Calculated properties

| compound | case | theory | result |
|---|---|---|---|
| transition state of the gas-phase ligand exchange WCl6 + Al(N(CH3)2)3 → W(N(CH3)2)Cl5 + Al(N(CH3)2)2Cl | spin multiplicity 1, reaction step 2/2 | ωB97X-D3(BJ) | absolute value of the imaginary frequency 32 1/cm; Hirshfeld group charge Q of the atoms originating from the first reactant 0.06 e |
| transition state of the gas-phase abstraction Al(CH3CH(CH3)O)(CH3)2 + O → Al(CH3C(CH3)O)(CH3)2 + OH | along the triplet reaction coordinate | ωB97X-D3(BJ) | absolute value of the imaginary frequency 881 1/cm; Al···O separation in the additional bonding contact between the reactants 1.74 Å; Al–O Mayer BO (additional inter-reactant bond) 1.16; Hirshfeld group charge Q of the atoms originating from the first reactant 0.37 e; total spin population on the atoms of the first reactant 1.32 |
| the transition state of the gas-phase ligand exchange HfHF3 + SiH4 → HfH2F2 + SiH3F | singlet path | ωB97X-D3(BJ) | absolute value of the imaginary frequency 203 1/cm; Hf···Si separation in the additional bonding contact between the reactants 2.78 Å; Hf–Si Mayer BO (additional inter-reactant bond) 0.30; Hf···H separation in the additional bonding contact between the reactants 2.39 Å; Hf–H Mayer BO (additional inter-reactant bond) 0.14; Hirshfeld group charge Q of the atoms originating from the first reactant -0.07 e |
| transition state of the gas-phase addition Mo((CH3)3CN)2Cl2 + Si2H6 → Mo(SiH3NC(CH3)3)((CH3)3CN)(SiH3)Cl2 | S = 0 pathway | ωB97X-D3(BJ) | absolute value of the imaginary frequency 280 1/cm; Mo···Si separation in the additional bonding contact between the reactants 2.81 Å; Mo–Si Mayer BO (additional inter-reactant bond) 0.24; Hirshfeld group charge Q of the atoms originating from the first reactant 0.09 e |
| transition state of the gas-phase protolysis MoHCp2I + HI → MoCp2I2 + H2 | S = 0 pathway | ωB97X-D3(BJ) | absolute value of the imaginary frequency 438 1/cm; Mo···H separation in the additional bonding contact between the reactants 2.62 Å; Mo–H Mayer BO (additional inter-reactant bond) 0.15; Hirshfeld group charge Q of the atoms originating from the first reactant 0.55 e |